Computed values

compound	theory	remark	work per unit area to separate the interface into two free surfaces [J m-2]
orthorhombic NiSi(001) deposited on ferroelectric orthorhombic ZrO₂(100)	r2SCAN+rVV10	this method failed a lab check: work of separation	1.61